Computed values

Stillinger-Weber (force field) gives CdZn4Se3Te2 (space group Cm) a bulk elastic modulus of 68 GPa. DFT-PBEsol gives rhombohedral rubidium potassium copper antimonide RbK4CuSb2 (space group R-3m) a bulk elastic modulus of 17 GPa. DFT-PBEsol predicts that tetragonal iridium silicide Ir8Si (space group I4/mmm) (at the lattice parameters of Ni8Si) has a bulk elastic modulus of 1238 GPa. AM05 gives zinc-blende Sn0.5Ge0.5 a bulk elastic modulus of 51 GPa. r2SCAN+D3(BJ) gives monoclinic C3Nb5TaTe6 (space group Cm) (at the lattice parameters of TaNb5C3Se6) (remark: doubtful: a control may not isolate what it is meant to, or may not be quite as described) a bulk elastic modulus of 158 GPa. DFT-PBEsol gives tetragonal intermetallic Cu2Ag (space group I4/mmm) a bulk elastic modulus of 145 GPa. DFT-HSE06 predicts that WNi4 (space group I4/m) has a bulk elastic modulus of 257 GPa. PET-OMat-S (machine-learned potential) predicts that tetragonal intermetallic Mg3Cu4Sn (space group I4/mmm) (at the lattice parameters of Mg3Cu4Al) has a bulk elastic modulus of 102 GPa. PET-OMAD-S (machine-learned potential) predicts that monoclinic magnesium cadmium zinc sulfide Mg3CdZn2S6 (space group Cm) has a bulk elastic modulus of 62 GPa. DFT-PBEsol gives tetragonal intermetallic RuMn (space group P4/mmm) a bulk elastic modulus of 263 GPa. MACE-MPA-0 (machine-learned potential) predicts that cubic intermetallic HfPdFeGa (space group F-43m) (remark: not the ground state) has a bulk elastic modulus of 136 GPa. SevenNet-0 (machine-learned potential) gives monoclinic magnesium zirconium tin nitride Mg2ZrSnN4 (space group P2/m) a bulk elastic modulus of 171 GPa. PET-OMat-S (machine-learned potential) predicts that tetragonal AgAsAuMnTe4 (space group I-4) has a bulk elastic modulus of 40 GPa. GFN1-xTB (tight binding) predicts that hexagonal ordered Si0.5Ge0.5 (space group P63mc) has a bulk elastic modulus of 76 GPa. SevenNet-l3i5 (machine-learned potential) predicts that paraelectric lithium metatantalate has a bulk elastic modulus of 152 GPa. Experiment gives LiTaO3 (trigonal, R3c) a bulk modulus of 126.36 GPa (298 K, Hill average of measured adiabatic single-crystal elastic constants). DFT-HSE06 gives monoclinic ClCs6F3H2 (space group Cm) a bulk elastic modulus of 14 GPa. vdW-DF-C09 gives MoMnFeAl (space group F-43m) a bulk elastic modulus of 255 GPa. PET-OMAD-S (machine-learned potential) predicts that B6As5Sb (space group Cm) has a bulk elastic modulus of 127 GPa. HSE12s predicts that BeCo2Si (space group P4/mmm) has a bulk elastic modulus of 255 GPa. rev-vdW-DF2 gives rhombohedral germanium monophosphide (space group R-3m) (at the lattice parameters of SiP) a bulk elastic modulus of 55 GPa. HSEsol predicts that tetragonal ordered W0.625Mo0.375 (space group P4/mmm) has a bulk elastic modulus of 330 GPa. DFT-r2SCAN gives tetragonal cesium manganese chloride Cs3MnCl5 (space group I4/mcm) a bulk elastic modulus of 13 GPa. PET-OMat-S (machine-learned potential) gives MnCr5 (space group Cmmm) a bulk elastic modulus of 181 GPa. SevenNet-0 (machine-learned potential) gives rhombohedral intermetallic MgTi3Ni4 (space group R-3m) a bulk elastic modulus of 139 GPa. MACE-MPA-0 (machine-learned potential) predicts that orthorhombic cobalt zinc boride Co3Zn2B2 (space group Cmmm) has a bulk elastic modulus of 184 GPa. DFT-PBEsol predicts that trigonal intermetallic Mg6Ni2Ag (space group P-3m1) (at the lattice parameters of Mg6Ir2Ag) has a bulk elastic modulus of 66 GPa. MACE-MPA-0 (machine-learned potential) gives trigonal vanadium iron gallium carbide VFeGaC (space group P-3m1) a bulk elastic modulus of 168 GPa. PET-OMat-S (machine-learned potential) predicts that hexagonal ordered GaSb0.25As0.75 (space group P63mc) (at the lattice parameters of Ga4SbP3) has a bulk elastic modulus of 82 GPa. DFT-r2SCAN predicts that rhombohedral barium gold phosphide Ba2AuP (space group R3m) has a bulk elastic modulus of 27 GPa. DFT-r2SCAN gives Cr2AuSe4 (space group Fd-3m) a bulk elastic modulus of 80 GPa. DFT-HSE06 gives Ti2Sn (space group P63/mmc) a bulk elastic modulus of 129 GPa. DFT-HSE06 gives tetragonal Hg2S4Si (space group I-42m) a bulk elastic modulus of 37 GPa.